First-principles data

(010)-oriented In$_2$Al$_2$AsSb$_3$ surface (space group P1), film 8.8 angstroms in thickness by r2SCAN → E$_{surf}$ 0.51 J/m2
In-Au-Cu-Bi compound InAuCuBi (space group P3m1), (11$\bar{2}$0) face, film 8.7 angstroms in thickness by rev-vdW-DF2 → electron work function 4.56 eV
HfZr2SnSe8 (space group P-3m1) by r²SCAN+D3(BJ) → computed maximum bandgap in the neighbourhood of the Fermi energy 0.634 eV, computed occupied-unoccupied gap 0.634 eV
scandium indium gallium nitride ScIn$_2$GaN$_4$ (space group Cm), cadmium substitutional on scandium (Cd$_\text{Sc}$), 1 of 4 replaced by LDA (remark: doubtful: it includes the strain energy of another functional's geometry) → ΔE$_{sub}$ 6.06 eV
Ca-Ru-Zn compound Ca$_2$RuZn$_6$ (space group P$\bar{3}$m1), (0001) face, film 11.6 angstroms in thickness by HSE06 → density of states within about 0.2 eV of the Fermi energy 0.422 states/eV per atom
scandium indium nitride ScInN$_2$ (space group C2/c), neutral nitrogen vacancy (V$_\text{N}$) (next to 4 In and 2 Sc), 32-atom supercell, referenced to the pure elements by MS1 (remark: doubtful: it includes the strain energy of another functional's geometry) → ΔE$_f$ 2.20 eV
V-Sn compound V$_5$Sn (space group Cmmm) by AM05 → density of states within about 0.4 eV of the Fermi energy 0.982 states/eV per atom
chromium boride Cr$_3$B$_2$ (space group P4/mbm), (101) face, film 8.9 angstroms in thickness by HISS → density of states within about 0.2 eV of the Fermi energy 0.325 states/eV per atom
Cd₅SSeTe₃ (space group Cm) by PET-OMat-S (machine-learned potential) (remark: without LO-TO splitting) → highest Γ-point phonon frequency 244 cm^-1
tetragonal YC2 (space group I4/mmm), Mo substituting for Y, 1 in 16 by r2SCAN → ΔE$_{sub}$ 4.11 eV
MgHgZn$_2$Te$_2$Se$_2$ (space group P1) by vdW-DF2 (remark: doubtful: it includes the strain energy of another functional's geometry) → heat of formation -0.56 eV/atom
(010)-oriented Si$_4$C$_3$Ge surface (space group Pmn2$_1$), film 11.5 angstroms in thickness by r2SCAN → density of states within about 0.2 eV of the Fermi energy 0.223 states/eV per atom
Sc2HfNiCu2Al3 (space group Amm2) by PBEsol → Θ$_D$ (elastic) 404.8 K
orthorhombic perovskite lead zirconium oxide (space group Pbam), sulfur substitutional on oxygen (S$_\text{O}$) (site 5 of 5), 1 of 24 replaced by mBEEF (remark: doubtful: it includes the strain energy of another functional's geometry) → ΔE$_{sub}$ 2.93 eV
HfPtSe2Te2 (space group P-3m1) by vdW-DF-cx → density of states within about 0.4 eV of the Fermi energy 0.222 states/eV per atom
NaHSe (space group Ama2), As substituting for Se, 1 in 16 by TASK → net μ$_{spin}$ per cell 0.998 μ_B, maximum spin magnetic moment on a single atom 0.415 μ_B
BaTeSe$_2$ (space group P4mm), potassium substitutional on barium (K$_\text{Ba}$), 1 of 8 replaced by r2SCAN → ΔE$_{sub}$ 2.29 eV
ruthenium tetracarbonyl (RuC$_4$O$_4$) (space group Ibam), boron substitutional on carbon (B$_\text{C}$) (site 1 of 2), 1 of 16 replaced by HSE06 → computed maximum bandgap in the neighbourhood of the Fermi energy 2.832 eV, computed occupied-unoccupied gap 0.000 eV
Sr$_2$VInAl$_2$S$_8$ (space group P$\bar{4}$2m) by r2SCAN (remark: doubtful) → electron effective mass 3.72 mₑ
boron monoselenide (BSe), silicon substitutional on boron (Si$_\text{B}$) in a sheet, 1 of 32 replaced by PBEsol (remark: doubtful: the moment doesn't fit the electron count, so bands are partly filled on this k-mesh) → net μ$_{spin}$ per cell 0.588 μ_B, maximum spin magnetic moment on a single atom 0.033 μ_B
CrO2F2 (space group P21/c), S substituting for O (site 1 of 2), 1 in 16 by SCAN+rVV10 (remark: doubtful: it includes the strain energy of another functional's geometry) → ΔE$_{sub}$ 1.99 eV
lanthanum manganese zinc nitride La$_2$MnZnN (space group P4/mmm), neutral antisite zinc on the lanthanum sublattice (Zn$_\text{La}$), 30-atom supercell, referenced to the pure elements by PET-OMat-S (machine-learned potential) → ΔE$_f$ 2.16 eV
yttrium platinum nickel silicide Y$_2$PtNi$_3$Si$_4$ (space group P$\bar{4}$m2), antimony substitutional on silicon (Sb$_\text{Si}$) (site 1 of 3), 1 of 16 replaced by PBEsol → density of states within about 0.4 eV of the Fermi energy 0.468 states/eV per atom
scandium indium tin carbide Sc$_4$InSnC$_2$ (space group P$\bar{6}$m2) by AM05 (remark: doubtful: it includes the strain energy of another functional's geometry) → heat of formation -0.66 eV/atom